{"formula": "HgCd3Se4", "sg": "P-43m", "xc": "r²SCAN+rVV10", "Hg 5d orbital occupancy per atom": 10, "mercury 5d band centre (filled states only, valence band top at zero) [eV]": -6.28, "Cd 4d orbital occupancy per atom": 10, "cadmium 4d band centre (filled states only, valence band top at zero) [eV]": -7.97, "Se 4p orbital occupancy per atom": 5.1, "selenium 4p band centre (filled states only, valence band top at zero) [eV]": -2.12}